Calculated properties

Calculations on tetragonal Cu3 Zr2 [No. 129] with r²SCAN yield a lowest optical-branch frequency at the BZ center (negative for an imaginary mode) of 57.26 cm⁻¹.
Calculations on tetragonal Cu2 Mg3 Pt1 [No. 123] with MACE-MPA-0 (machine-learned potential) yield a lowest optical-branch frequency at the BZ center (negative for an imaginary mode) of 84.80 cm⁻¹.
Calculations on orthorhombic In1 Si1 Y2 [No. 38] with GGA-PBEsol yield a lowest optical-branch frequency at the BZ center (negative for an imaginary mode) of 98.95 cm⁻¹, a λep of 0.295 and a conduction-electron mean free path at 300 K of 5.558 nm.
With GGA-PBEsol, we obtain for orthorhombic As1 B1 In1 P1 [No. 25] a lowest optical-branch frequency at the BZ center (negative for an imaginary mode) of 76.47 cm⁻¹.
With r2SCAN+D3(BJ), we obtain for Ca1 O1 (uniaxially strained by +1.6% along [110], zero transverse strain) a lowest optical-branch frequency at the BZ center (negative for an imaginary mode) of 273.7 cm⁻¹, an orientationally averaged electronic relative permittivity εr,∞ of 3.522 and a long-wavelength index of refraction (isotropic average) of 1.877. In the lab, unstrained Ca1 O1 (NaCl type, Fm-3m) shows an electronic permittivity of 3.28. In the lab, unstrained Ca1 O1 (cubic, Fm-3m) shows a refractive index of 1.837 (293 K).
With GFN1-xTB (tight binding), we obtain for tetragonal Pb5 S1 Se3 Te1 [No. 107] a lowest optical-branch frequency at the BZ center (negative for an imaginary mode) of -68.07 cm⁻¹.
Calculations on CaMg2P2 [P-3m1] with MACE-MPA-0 (machine-learned potential) yield a lowest optical-branch frequency at the BZ center (negative for an imaginary mode) of 151.7 cm⁻¹.
Calculations on L12 Ni₃Sn (+1.6% [001] uniaxial strain) with GGA-PBEsol yield a lowest optical-branch frequency at the BZ center (negative for an imaginary mode) of 139.5 cm⁻¹.
Calculations on rhombohedral In3 Te4 [No. 166] (-1% (0001) biaxial strain) with rVV10 yield a lowest optical-branch frequency at the BZ center (negative for an imaginary mode) of 17.23 cm⁻¹.
Calculations on Mg2Y3Hf [P4/mmm] with GGA-PBEsol yield a lowest optical-branch frequency at the BZ center (negative for an imaginary mode) of 62.33 cm⁻¹.
Calculations on Cu3Hg2In3Te8 [P-4] with SevenNet-l3i5 (machine-learned potential) yield a lowest optical-branch frequency at the BZ center (negative for an imaginary mode) of 21.38 cm⁻¹.
Calculations on orthorhombic Ba1 O3 [No. 41] (under an applied pressure of 5 GPa) with optB88-vdW yield a lowest optical-branch frequency at the BZ center (negative for an imaginary mode) of -31.76 cm⁻¹.
Calculations on 2H-GaS with LDA yield a lowest optical-branch frequency at the BZ center (negative for an imaginary mode) of 25.40 cm⁻¹.
With SevenNet-l3i5 (machine-learned potential), we obtain for monoclinic Li2 Se3 Si1 [No. 9] a lowest optical-branch frequency at the BZ center (negative for an imaginary mode) of 55.78 cm⁻¹.
Calculations on 1T-PdSe₂ [No. 164] with HSE06 yield a lowest optical-branch frequency at the BZ center (negative for an imaginary mode) of 147.3 cm⁻¹.
Calculations on trigonal Bi2 Sr1 Zn2 [No. 164] with LDA yield a lowest optical-branch frequency at the BZ center (negative for an imaginary mode) of 25.00 cm⁻¹.
With r2SCAN+D3(BJ), we obtain for triclinic Br1 Cd1 I3 Zn1 [No. 1] a lowest optical-branch frequency at the BZ center (negative for an imaginary mode) of 30.19 cm⁻¹.
With r²SCAN, we obtain for Sr3PBr3 [Pm-3m] a lowest optical-branch frequency at the BZ center (negative for an imaginary mode) of 32.52 cm⁻¹.
Calculations on C40 CrSi₂ (-1% (0001) biaxial strain) with PET-MAD-S 1.6 (machine-learned potential) yield a lowest optical-branch frequency at the BZ center (negative for an imaginary mode) of 210.3 cm⁻¹.
With GGA-PBEsol, we obtain for Sr2AlAsO6 [Fm-3m] a lowest optical-branch frequency at the BZ center (negative for an imaginary mode) of 91.82 cm⁻¹, an orientationally averaged electronic relative permittivity εr,∞ of 4.175, a long-wavelength index of refraction (isotropic average) of 2.043 and a linear birefringence (e-ray index minus o-ray index) of 0.000.
Calculations on monoclinic Cd2 Hg2 Se5 Zn1 [No. 8] with PET-OMAD-S (machine-learned potential) yield a lowest optical-branch frequency at the BZ center (negative for an imaginary mode) of 21.21 cm⁻¹.
With HSE06, we obtain for tetragonal As1 P2 Rb1 Zn4 [No. 123] a lowest optical-branch frequency at the BZ center (negative for an imaginary mode) of 45.48 cm⁻¹.
Calculations on Ge2BiSbSe5 [R3m] with LDA yield a lowest optical-branch frequency at the BZ center (negative for an imaginary mode) of 30.41 cm⁻¹.
With HSE06, we obtain for CaCu2GaSi [I4mm] a lowest optical-branch frequency at the BZ center (negative for an imaginary mode) of 70.99 cm⁻¹.